First-principles data

We ran optB86b-vdW on r2SCAN geometries on vacancy-mediated migration of Bi in copper (Cu) (#225) (on Cu's site, paired with a vacancy of Cu) (remark: the same calculation in r2SCAN missed its lab check on differences between solutes) and found that its activation energy of diffusion with equilibrium vacancies is 1.39 eV and its activation energy of diffusion at a fixed vacancy concentration is 0.25 eV.
When an AbbA BaC-stacked antiparallel heterobilayer of MgBr2 on GaSe (sites lettered from the bottom, anions in capitals, strained to a common lattice) is calculated with optB86b-vdW (remark: not checked against measurements), the valence band maximum with respect to the top-surface vacuum level is -5.817 eV and the conduction band edge with respect to the vacuum level above the slab is -3.974 eV.
When one impact of a neutral 25 eV Ar atom on HfO2(-111) (monoclinic, clean surface) (incident along the normal, aimed at a point 0.1 Å from the highest Hf atom, on a line that passes 1.69 Å from O at the top and 0.10 Å from Hf 0.9 Å below the top, slab at 0 K) is calculated with r2SCAN molecular dynamics (remark: the total energy wasn't well conserved; one trajectory, not a mean), the highest recoil energy among the slab's oxygen atoms is 1.48 eV and the highest recoil energy among the slab's hafnium atoms is 11.03 eV.
We ran r2SCAN+rVV10 on the reaction Ga-O + H2O → Ga-OH + H-O of one molecule with one Ga-O bond in InGaZnO4 glass (at one 1.84 Å bond picked as typical, with the attacked Ga bonded to 4 O, and the leaving O to 2 Ga and 1 Zn at angles of 118° and 122° to the bond, with the molecule beside it, before it reacts) (remark: a learned potential made the glass; other bonds change too) and found that its Ga(attacked)–O(leaving) distance is 1.86 Å, its distance from the molecule-derived O to the attacked Ga site is 2.75 Å, its r(O_mol···H_transferred) is 1.00 Å and its O(leaving)–H(transferred) distance is 1.76 Å.
We ran HISS on N on O's site near the interface of amorphous Al2O3 on bixbyite In2O3(001) (7.2 Å into the bixbyite In2O3 from interface 1) (remark: one site in one model; shallow levels aren't counted; the defect moves or rebonds away from this site; a more oxidized form may be more stable) and found that its most stable charge state for EF at the bixbyite In2O3 VBM is 5 e.
When Hf_Nb substitutional defect in amorphous NbN (mean over sites) is calculated with r²SCAN (remark: not checked against measurements; a learned potential made the glass), the energy of substitution with Hf and Nb chemical potentials taken from the bulk elements is -1.09 eV.
When a Mn atom occupying an Al lattice site in corundum (alumina) (charge 0, spin 2, about C1 symmetry, nucleus: O with 3 Al at 1.88 to 2.01 Å and 1 Mn at 1.95 Å, 1.95 Å from the atom with the most spin) is calculated with HSE06, the p-projected spin magnetization within the atom's PAW sphere is -0.025 electrons.
When an added Y atom in a-Cu50Zr50 (relaxed from the largest voids, mean over sites) is calculated with RPBE on r2SCAN geometries (remark: not checked against measurements; a learned potential made the glass; some hops end in hardly any well), the transition-state solution energy for the easiest hop, relative to bulk yttrium is 2.27 eV.